CuIrS$_2$ [P2/m] was studied in r2SCAN meta-GGA, where its mean electron mass equals 0.36 m_e.
Rb$_2$GeSe$_3$ [C2/m] was studied in r²SCAN+rVV10, where its mean electron mass equals 1.00 m_e.
PbFe(SeO$_4$)$_2$ [C2/m] was studied in r²SCAN+U, where its mean electron mass equals 0.62 m_e.
LiBiW$_2$O$_8$ [P2/c] was studied in r2SCAN meta-GGA, where its mean electron mass equals 1.90 m_e.
Within r2SCAN meta-GGA, PbNb2O6 [R3] is found to have a mean electron mass of 15.00 m_e.
Within r2SCAN meta-GGA, Cd$_5$OS$_4$ [I-4m2] is found to have a mean electron mass of 0.16 m_e.
C$_7$H$_5$CdN$_3$S$_2$ [P2$_1$/c] was studied in r²SCAN+rVV10, where its mean electron mass equals 27.00 m_e.
KAg$_2$AsCl$_6$ [R3] was studied in r²SCAN+rVV10, where its mean electron mass equals 1.60 m_e.
Ba$_2$NiTcO$_6$ [R-3m] was studied in r²SCAN+U, where its mean electron mass equals 7.10 m_e.
Within r2SCAN meta-GGA, Pb5(PO4)3I [P63/m] is found to have a mean electron mass of 0.56 m_e.
Within r2SCAN meta-GGA, Ca$_2$PtSnO$_6$ [P2$_1$/c] is found to have a mean electron mass of 1.50 m_e.
Ba$_5$V$_3$O$_{12}$Cl apatite was studied in r2SCAN meta-GGA, where its mean electron mass equals 15.00 m_e.
Tl$_5$PS$_4$Br$_2$ [Amm2] was studied in r²SCAN+rVV10, where its mean electron mass equals 0.45 m_e.
VF$_4$ [P2$_1$/c] was studied in r²SCAN+U+rVV10, where its mean electron mass equals 19.00 m_e.
InAt [Cmcm] was studied in r²SCAN+rVV10, where its mean electron mass equals 0.17 m_e.
Ca$_2$PbSe$_3$ [Immm] was studied in r²SCAN+rVV10, where its mean electron mass equals 0.22 m_e.
Within r²SCAN+rVV10, Ag$_3$I$_2$Cl [P3m1] is found to have a mean electron mass of 0.26 m_e.
Na$_2$LiAlAs$_2$ [Cmce] was studied in r2SCAN meta-GGA, where its mean electron mass equals 0.43 m_e.
Sr$_2$GdRuO$_6$ [C2/m] was studied in r2SCAN meta-GGA, where its mean electron mass equals 0.82 m_e.
Within r2SCAN meta-GGA, Pd3(AsO4)2 [P-1] is found to have a mean electron mass of 2.00 m_e.
LaAgO$_2$ [R-3m] was studied in r2SCAN meta-GGA, where its mean electron mass equals 0.83 m_e.
KLiFe$_2$Cl$_8$ [C2/m] was studied in r²SCAN+U+rVV10, where its mean electron mass equals 35.00 m_e.
AsI [C2/m] was studied in r²SCAN+rVV10, where its mean electron mass equals 0.27 m_e.
Within r2SCAN meta-GGA, K2CdZrO4 [P2/m] is found to have a mean electron mass of 0.43 m_e.